Simulation summary

Crystal & Space group & System & Theory & Remark & Result \\
\hline
Cs$_2$Li$_2$Ni$_3$Mn$_2$O$_{14}$As$_2$ & P$\bar{1}$ & - & r²SCAN+U+rVV10 & the magnetic order is undecided & total magnetic moment per atom 0.3 μ_B/atom \\
Hg$_4$Sc$_3$N$_2$ & P$\bar{3}$m1 & (0001) facet & r²SCAN+rVV10 & - & surface formation energy 0.7 J/m^2 \\
Ga$_2$BaSe$_4$ & Cccm & - & DFT (r2SCAN) & - & bulk modulus B$_0$ 30 GPa \\
WCoN$_2$ & P6$_3$/mmc & - & DFT (r2SCAN) & - & total magnetic moment per atom 0.0 μ_B/atom \\
V$_8$Ta$_6$Ge$_3$C$_{10}$As$_3$ & Pm & - & DFT (r2SCAN) & the magnetic order is undecided & total magnetic moment per atom 0.0 μ_B/atom \\
MgB$_{16}$N$_{16}$ & R3m & - & DFT (r2SCAN) & - & modulus of rigidity (G) 358 GPa; elastic modulus 807 GPa \\
TiV2C2 & R-3m & (01-18) surface & DFT (r2SCAN) & - & surface formation energy 2.5 J/m^2 \\
PdHfLi & I4mm & - & DFT (r2SCAN) & - & total magnetic moment per atom 0.0 μ_B/atom \\
Hf$_2$CsN$_3$ & I4/mmm & - & DFT (r2SCAN) & - & modulus of rigidity (G) 76 GPa; elastic modulus 195 GPa \\
ZnSn5(PO4)6 & R3 & - & DFT (r2SCAN) & - & mean atomic volume 13 Å³ per atom \\
Sr16Co7PdMo8O48 & P1 & - & r²SCAN+U & - & ΔE$_f$ -2.5 eV per atom \\
Sr$_3$(BO$_3$)$_2$ (strontium orthoborate) & R$\bar{3}$c & - & DFT (PBEsol) & - & ρ$_{calc}$ 4.34 g/cc; energy relative to competing phases -76 meV per atom \\